First-principles data

We ran LAK on r2SCAN geometries on a Zn atom (bonded to 4 O at 1.94 to 2.19 Å) in amorphous In-Ga-Zn oxide (In:Ga:Zn = 1:1:2) (defect-free, quenched sample 2) (remark: such values missed their lab check; a learned potential made the glass) and found that its C_Q (e²qQ/h) of ⁶⁷Zn is 26.1 MHz.
When SiH4 adsorbed on bare Cu(111) (0.88 nm² cell) is calculated with optB88-vdW//r2SCAN+rVV10 (remark: not checked against measurements), the molecular adsorption energy (negative if bound) is -0.08 eV.
We ran rev-vdW-DF2 on cyclo[CCCHCHCHCH](ads) on Mo3Si(110), Si-terminated and found that its shortest C–Mo bond length between adsorbate and surface is 2.17 Å, its shortest C–Si bond length between adsorbate and surface is 1.90 Å and its d_max(C-C) within the adsorbate is 1.44 Å.
When the reaction [C4H10O3P]H* + Hf(NMe2)4 → [C4H10O3P]Hf(NMe2)3* + HNMe2 (Hf(NMe2)4 = tetrakis(dimethylamido)hafnium) at a full inhibitor layer of butylphosphonic acid (bound by BuPO3H2 + OH* → PC4H10O3* + H2O; 3.4 per nm²), less one molecule per cell, on amorphous TiO2 with 4.1×10¹⁴ OH/cm² (1.46 nm² cell) is calculated with optB88-vdW//r2SCAN+rVV10 (remark: not checked against measurements; one patch of a glass that a learned potential made; the reference layer relaxed to a lower form), the energy of the adsorbed products relative to the separated reactants is -2.62 eV and the ΔE_rxn (separated reactants → separated products) is -1.91 eV.
When a single Ge-for-Ta substitution 3.3 Å deep in the N-terminated ε-TaN(10-11) slab is calculated with r2SCAN+rVV10 on rescaled rev-vdW-DF2 geometries (remark: the same calculation in rev-vdW-DF2 missed its lab check on pure metals), the formation energy of substitutional Ge on the Ta site (referenced to the elemental solids) is 4.34 eV.
When interstitial Cs in amorphous SiO2 (Fermi level at mid-gap) is calculated with DD-PBE0 on r2SCAN geometries (remark: not checked against measurements; a learned potential made the glass), the energetically favored charge state is 1 e.
We ran RPBE//rev-vdW-DF2 on SiH3Br_ads → SiH2Br_ads + H_ads on silicon-terminated tetragonal MoSi2(112) (remark: the reactant is unbound in this method, so this means little) and found that its Ea from the adsorbed reactant is 0.51 eV.
We ran DFT-r2SCAN on a Ga atom (neighbours O at 1.83, 1.88, 1.93, 1.95 and 2.14 Å; nearest metal Ga at 2.91 Å; 3.73 Å from the defect) at interstitial H (charge 0; as a hydroxyl; nearest metals Ga at 2.2 Å, Ga at 2.6 Å, Ga at 2.7 Å, Ga at 2.7 Å and Ga at 2.7 Å) in amorphous Ga2O3 (remark: a learned potential made the glass; this form is never the stable one in HSE06) and found that its s-projected atomic spin population (PAW sphere) is -0.001 electrons, its α minus β p-electron population in the atom's PAW sphere is -0.002 electrons and its d spin density integrated over the atom's PAW sphere is 0.000 electrons.
We ran rev-vdW-DF2 on cyclo[C(CH2CH3)(SiH3)CHCHCHCH]* ⟶ cyclo[C(CH2CH3)(SiH2)CHCHCHCH]* + H* on CoSi2(111) with Si termination (remark: not checked against measurements) and found that its energy of reaction with all species adsorbed separately is -1.06 eV.
We ran rev-vdW-DF2 on CH2CHCHO/Ru(0001) and found that its shortest C–Ru bond length between adsorbate and surface is 2.15 Å, its shortest O–Ru bond length between adsorbate and surface is 2.05 Å, its d_max(C-H) within the adsorbate is 1.13 Å, its d_max(C-C) within the adsorbate is 1.46 Å and its d(C–O) in the adsorbate is 1.31 Å.
When the gas-phase dissociative ionization e⁻ + MoO2Cl2(OH2) → MoOCl2(OH2)⁺ + O + 2 e⁻ is calculated with PBE0-D3(BJ)//ωB97X-D3(BJ) (remark: not checked against measurements), the thermochemical threshold Eth(0 K) is 13.36 eV.
When C on the O site in MgO (charge +1, spin 3/2, about Oh symmetry) is calculated with DD-PBE0 on HSE06 geometries, the total spin population on the C atoms is 2.25 electrons, the total spin population on the Mg atoms is 0.28 electrons and the total spin population on the O atoms is 0.47 electrons.
When Sn on Al's site in wurtzite AlN in P63mc (charge -1, atom: Al with 5 N at 1.95 to 2.04 Å, 4.7 Å from the defect) is calculated with PBEsol ΔSCF on r2SCAN geometries (remark: such values missed their lab check, which had only other elements), the Al 2p core-level binding energy shift from the defect-free crystal is -0.70 eV.
When P-3m1 Pt2Al3(01-12) under a thin melt-quenched TiN layer (layer of 44 atoms per nm², mean of 2 samples, 151 Å² surface cell) is calculated with r2SCAN + Boltzmann transport (remark: this method missed its lab check on pure metals; a learned potential made the layer; so thin a layer can crystallize, which makes the result depend on the cell), the drift-momentum loss fraction 1 − p on electron scattering (specular = 0) is 0.868, the surface-scattering contribution to the resistivity–thickness product per surface, thick-film limit, averaged over current directions is 25.06 μΩ cm nm, the surface-scattering contribution to the resistivity–thickness product per surface, thick-film limit, current along [2-1-10] is 19.02 μΩ cm nm and the surface-scattering contribution to the resistivity–thickness product per surface, thick-film limit, current along [01-1-1] is 31.13 μΩ cm nm.
We ran transition-state theory on rev-vdW-DF2//r2SCAN+rVV10 on the reaction O-H* + Hf(NMe2)4 → O-Hf(NMe2)3* + HNMe2 (Hf(NMe2)4 = tetrakis(dimethylamido)hafnium) at a full inhibitor layer of butylamine (bound by BuNH2 + OH* → C4H10N* + H2O; 4.2 per nm²), less one molecule per cell, on amorphous HfO2 with 6.7×10¹⁴ OH/cm² (1.19 nm² cell, gas at 10 Pa) (remark: not checked against measurements; from a constrained structure, not a true saddle; one patch of a glass that a learned potential made; the top may be a constrained point on the way into the layer; with estimated vibrations) and found that its Arrhenius activation energy of the reaction from the adsorbed state at 250 °C is 0.68 eV, its lg(k/s⁻¹) for the reaction starting from the adsorbed state, 250 °C is 1.0 and its base-10 logarithm of the reactive sticking coefficient, 250 °C is -11.9.
We ran scalar-relativistic r2SCAN on an isolated Cs⁰–La⁰ atom pair (lowest electronic state found, the interaction energy over the bare nuclei's repulsion) (remark: not checked against measurements; r2SCAN's free La atom has a configuration that isn't the lowest in CCSD(T)) and found that its screening function χ at an internuclear separation of 1.2 Å is 0.00455, its screening function χ at an internuclear separation of 1.3 Å is 0.00356, its screening function χ at an internuclear separation of 1.4 Å is 0.00278, its screening function χ at an internuclear separation of 1.5 Å is 0.00215, its screening function χ at an internuclear separation of 1.6 Å is 0.00164 and its screening function χ at an internuclear separation of 1.8 Å is 0.000941.
We ran DD-PBE0 on HSE06 geometries on a vacancy of Hf next to a vacancy of O in HfZrO4 in Pc (polar orthorhombic phase, Hf and Zr in alternate (001) planes, charge -3, spin 1/2, on the O site with 2 Hf and 1 Zr at a mean 2.11 Å, about C1 symmetry, nucleus: O with 2 Hf at 2.11 to 2.24 Å and 2 Zr at 2.13 to 2.28 Å, 2.28 Å from the atom with the most spin) and found that its isotropic hyperfine interaction with the oxygen-17 nucleus is -16.5 MHz, its anisotropic part b of the ¹⁷O hyperfine interaction (A∥ = a_iso + 2b) is -1.61 MHz, its ¹⁷O CQ is -1.20 MHz and its Voronoi spin population of the atom is 0.015 electrons.
We ran ωB97M-V//ωB97X-D3(BJ) on the gas-phase addition MoO2(acac)2 + H2O → MoO(acac)2(OH)2 (acac: acetylacetonate) (remark: not checked against measurements) and found that its molar reaction enthalpy ΔrH at T = 298 K is 59.4 kJ/mol, its Gibbs free energy of reaction at 100 °C and 1 bar is 111.4 kJ/mol, its Gibbs free energy of reaction at 200 °C and 1 bar is 125.4 kJ/mol, its Gibbs free energy of reaction at 300 °C and 1 bar is 139.2 kJ/mol and its Gibbs free energy of reaction at 400 °C and 1 bar is 152.8 kJ/mol.
When a Zn atom (bonded to 4 O; 2.66 Å from the defect) at an O vacancy (charge 0; the missing O was bonded to 2 In and 1 Zn; nearest metals Zn at 1.6 Å, In at 1.9 Å, In at 2.3 Å, Zn at 2.7 Å and Zn at 3.1 Å) in amorphous InZnO_x (In/Zn = 1/3) is calculated with HSE06 on r2SCAN geometries (remark: such values missed their lab check; a learned potential made the glass; it may ionize in a larger cell), the C_Q (e²qQ/h) of ⁶⁷Zn is 19.3 MHz.
We ran HSE06 on r2SCAN geometries on Ga-doped 4H-SiC (P6₃mc, 3.0×10²¹ cm⁻³, 6.25% of C sites substituted) (periodic array of neutral dopants, site beside 4 Si (hexagonal), at the undoped r2SCAN lattice, site symmetry 3m, no spin-orbit coupling) (remark: not checked against measurements; another form is close in energy, and other methods may prefer it; the valence band edge is ill-defined) and found that its calculated mean energy of the second-lowest minority-spin Ga p level in the gap (above the valence band edge) is 0.970 eV, its calculated bottom of the second-lowest minority-spin Ga p level in the gap (above the valence band edge) is 0.830 eV, its calculated top of the second-lowest minority-spin Ga p level in the gap (above the valence band edge) is 1.15 eV, its filling of the second-lowest minority-spin Ga p level in the gap is 100 % and its share on Ga of the second-lowest minority-spin Ga p level in the gap is 36 %.
We ran ωB97X-D3(BJ) on gaseous Al(OiPr)3 (name: triisopropoxoaluminium) and found that its Al–O distance (center to ligand) is 1.690 Å and its θ(O–Al–O) is 120 degrees.
We ran HSE06 on r2SCAN geometries on an O atom (bonded to 2 Ga and 1 Zn; 2.41 Å from the defect) at an O vacancy (charge +2; the missing O was bonded to 2 Ga and 1 Zn; nearest metals Ga at 1.9 Å, Ga at 2.0 Å, Zn at 2.7 Å, Zn at 2.8 Å and Zn at 3.2 Å) in amorphous InGaZnO4 (cooled at 3 K/ps) (remark: such values missed their lab check; a learned potential made the glass) and found that its ¹⁷O C_Q is 6.24 MHz.
When phosphorus at the coincidence interface joining Ru(0001) to β-Si3N4(0001) (one solute atom per 1.58 nm², matched at 25:3 surface cells, rotated by 30°, Si3N4 strained by 2.6% and 2.6%) is calculated with RPBE (remark: the same calculation in r2SCAN missed its lab check; an idealized interface, with no sites tried inside the Si3N4; includes a transfer of charge that parted faces wouldn't have), the Rice-Wang embrittlement energy per solute atom, signed negative for embrittlers and positive for cohesion enhancers, solute ending up on the Si3N4 fracture surface is 1.28 eV.
When the reaction CuCl* + Al* → AlCl* + Cu* on Al-terminated θ-CuAl2(001) precovered with 15.7 Al per nm² (1.46 nm² cell) is calculated with RPBE//rev-vdW-DF2 (remark: the surface itself rearranges; the clean surface's value is doubtful; the barrier may be too low, as DFT didn't follow the whole path; only an estimate, as no saddle converged), the ΔETS relative to the clean surface (gas-phase reference for both) is -0.06 eV.
We ran DFT-r2SCAN on a single Pt adatom on the Si-terminated I4/mmm Pt2Si(001) surface (ideal cut, lowest-energy termination) (remark: not checked against measurements; this ideal face wouldn't be stable in equilibrium) and found that its effective energy of formation at 300 °C with respect to the bulk stoichiometric crystal is 0.76 eV.
We ran DFT-HSE06 on interstitial F in ZnO (in the lowest form on its migration path) (remark: a rival form or path lies close; not checked against measurements) and found that its lowest of the three principal elastic dipole components, charge -1, Fermi level pinned to the VBM (positive = lattice dilation) is 5.8 eV, its middle eigenvalue of the elastic dipole tensor, charge state -1, EF at the valence band maximum (positive for lattice expansion) is 5.8 eV and its P1 in the -1 charge state for EF = Ev (elastic dipole principal values ordered P1 ≥ P2 ≥ P3, positive for dilatation of the crystal) is 5.9 eV.
When gaseous P(CF3)⁺ (doublet, rearranged, cation of: (trifluoromethyl)phosphorus) is calculated with ωB97X-D3(BJ), the net Hirshfeld charge on the P atom is 0.59 e and the Hirshfeld spin population on the P atom is 0.55.
We ran scalar-relativistic PBE0 on an isolated Sn⁰–Ba⁰ atom pair (lowest electronic state found, spin-unrestricted) (remark: unlike r2SCAN's) and found that its number of excess majority-spin electrons at a distance of 0.6 Å is 4.
We ran r2SCAN on HSE06 geometries on N on C's site next to a vacancy of Si in 4H-SiC in P63mc (4H polytype, charge 0, spin 3/2, on the hexagonal site of C and the quasi-cubic site of Si, about Cs symmetry, nucleus: Si with 4 C at 1.85 to 1.89 Å, 1.85 Å from the atom with the most spin, mean of 4 alike) (remark: a state with opposed spins is lower; not HSE06's ground state) and found that its Voronoi spin population of the atom is 0.008 electrons.
When an O atom (bonded to 2 In and 1 Ga at 1.84 to 2.13 Å) in a-InGaZnO (In:Ga:Zn = 4:2:3) (defect-free, quenched sample 2) is calculated with r2SCAN with semicore states (remark: such values missed their lab check; a learned potential made the glass), the ¹⁷O C_Q is 4.76 MHz.
We ran ωB97X-D3(BJ) on gaseous AsF3⁺ (doublet, cation of: arsenic trifluoride) and found that its zero-point vibrational energy (ZPVE) is 0.201 eV.
When randomly distributed C_Si substitutional defects in TiSi2 in Fddd, orthorhombic (6.2 per 100 lattice sites, or 9% of the Si sites, atoms at rest, averaged over directions) is calculated with r2SCAN + Kubo-Greenwood on PBEsol geometries (remark: not checked against measurements), the ρ0 is 60.5 uOhm cm and the concentration-normalised residual resistivity of the defects is 9.8 μΩ cm per % of sites.